Simulation summary

According to r2SCAN+rVV10, TiI4 on clean W(110) (intact molecule, surface coverage 0.88 nm^-2) (remark: partly dissociated, with a bond stretched by over 18%; at best metastable, as a reacted form is lower in r2SCAN+rVV10) has a shortest Ti(adsorbate)-W(surface) bond length of 2.56 Å, a shortest I(adsorbate)-W(surface) bond length of 2.83 Å and a maximum change in I–Ti bond length upon adsorption of 0.484 Å.